DFT results

| compound | symmetry | system | theory | remark | average electron effective mass [m₀] |
|---|---|---|---|---|---|
| bismuth niobate (BiNbO4) | Cmmm, orthorhombic | - | GGA-PBE | - | 0.52 |
| InAlSeTe | P3m1, trigonal | (0001) biaxial strain, ε∥ = +1.6%, ε⊥ = 0 | LDA | - | 0.11 |
| InNbCS | R3m, rhombohedral | - | optB88-vdW | - | 0.92 |
| CaZn2P2 | P-3m1 | +1.5% biaxial strain in the (11-20) plane | GGA-PBEsol | - | 0.32 |
| rhombohedral bismuth ferrite | R3c, rhombohedral | - | PBEsol+U | - | 3.28 |
| tetragonal hafnium oxide | - | under biaxial strain of +1.5% in the (001) plane | GGA-PBE | - | 0.79 |
| La2ScAlO6 | P4/mmm, tetragonal | - | GGA-PBE | - | 0.66 |
| ordered Sc0.6In0.4N | R-3m, rhombohedral | - | WC | - | 0.60 |
| HfSnS3Se | P3m1, trigonal | ε_[1-100] = +1.2%, uniaxial | GGA-PBE | doubtful | 0.45 |
| KYTi2O6 | P4/mmm, tetragonal | - | TPSS | doubtful | 0.58 |
| TiSnS4 | P-3m1 | - | TPSS | - | 0.67 |
| Ga2Al3P2As3 | Imm2 | -3% biaxial strain in the (100) plane | GGA-PBE | - | 0.34 |
| gallium selenide (GaSe) | - | two-dimensional structure | PBE+D3(BJ) | - | 0.16 |
| Ga3AlN4 | P3m1 | - | GGA-PBEsol | - | 0.20 |
| SnGe2O6 | C2, monoclinic | under biaxial strain of +2.4% in the (001) plane | GGA-PBE | - | 0.43 |
| HfGe2TiO8 | Pmm2 | +3% uniaxial strain along [010], other dimensions held | optB88-vdW | - | 0.38 |
| ordered Mo0.75W0.25S2 | Pmm2, orthorhombic | (010) biaxial strain, ε∥ = +1.6%, ε⊥ = 0 | GFN1-xTB (tight binding) | doubtful: it relaxed to a cell whose proportions differ from the given one's by over 8% | 0.79 |
| ScLuTa2O8 | P2, monoclinic | - | mBJ | - | 2.09 |
| Sr2MnO4 | I4/mmm, tetragonal | +2% [110] uniaxial strain, lateral dimensions fixed | GGA-PBEsol | doubtful | 0.38 |
| Tl3AsSe2S | Cm | -1.6% uniaxial strain along [001] | LDA | doubtful: the gap is so narrow that the bands may be inverted | 0.35 |
| Pb4SSeTe2 | Pmm2 | +1.6% biaxial strain in the (010) plane | r²SCAN | - | 0.16 |
| monoclinic GaInO3 | - | - | GGA-PBE | - | 0.20 |
| GaAl2As3 | I-4m2 | - | GGA-PBE | - | 0.08 |
| GaAlSeO6 | P-421m, tetragonal | - | GGA-PBE | - | 0.26 |